First-principles data

When orthorhombic ZrGd$_2$O$_5$ (space group Cmcm) is calculated with DFT-HSE06, the calculated smallest direct gap is 5.59 eV and the calculated E$_g$^SOC is 5.46 eV.